First-principles data

r²SCAN gives S3 Te1 W2 (P3m1) (elements: metals) a ΔE for the lowest-energy site swap of two unlike atoms of 7.51 eV.
GW (G₀W₀@r²SCAN) gives P2O5 (Fdd2) a computed electronic band gap of 9.8 eV. Measurements on P2O5 (amorphous) find an optical gap of 8.6 eV (UV absorption edge).
r²SCAN predicts that RePt2 (P-3m1) has a calculated density of 21.29 g/cm3, a decomposition energy ΔEd (compound minus competing phases) of 99 meV/atom, a cohesive energy Ec of 6.37 eV/atom and an electronic DOS g(EF) of 0.89 per eV per atom.
r²SCAN gives Y4GaTe3 (yttrium gallium telluride) (Cmcm) a calculated density of 6.01 g/cm3, a decomposition energy ΔEd (compound minus competing phases) of 55 meV/atom, a cohesive energy Ec of 4.63 eV/atom and an electronic DOS g(EF) of 0.55 per eV per atom.
r²SCAN gives pre-perovskite PbTiO3 (I4/m) a computed direct gap Eg^dir of 2.64 eV.
r²SCAN predicts that intermetallic RhPt2Cu (Cmmm) has a r2SCAN-calculated hydrogen adsorption energy ΔE_H of -0.58 eV, a ΔE_OOH* (r2SCAN) of 3.35 eV and a r2SCAN adsorption energy of H relative to that of OOH of -3.93 eV.
r²SCAN predicts that Mo15Se19 (molybdenum selenide) (P63/m) has a computed electronic band gap of 0.0 eV.
r²SCAN+rVV10 predicts that Mg1 O2 Se2 Y2 (R-3m) has a formation energy from the elements of -2.9 eV/atom.
r²SCAN predicts that BaMg2N2 (barium magnesium nitride) (P-3m1) has a cell volume per atom of 16 Å³/atom.
r²SCAN+rVV10 predicts that La4Ir9B2 (lanthanum iridium boride) (P-3m1) has a calculated density of 15.10 g/cm3, a decomposition energy ΔEd (compound minus competing phases) of 25 meV/atom, a cohesive energy Ec of 7.26 eV/atom and an electronic DOS g(EF) of 0.70 per eV per atom.
r²SCAN+rVV10 predicts that In8SiAs7HS31 (P1) (no spin) has a formation energy from the elements of -0.3 eV/atom.
r²SCAN gives Lu8Si4O19 (P1) a magnetic moment per atom of 0.0 μB per atom.
r²SCAN gives Cs2SnF4 (I4/mmm) a shear modulus of 12 GPa and a Young's modulus of 31 GPa.
r²SCAN predicts that intermetallic AcTh3Ru4 (Pm) has a formation energy from the elements of -0.4 eV/atom.
r²SCAN predicts that intermetallic LiRhZnSn (F-43m) has a bulk elastic modulus of 115 GPa.
r²SCAN predicts that Mn3C2 (manganese carbide) (R-3c) has a magnetic moment per atom of 1.4 μB per atom.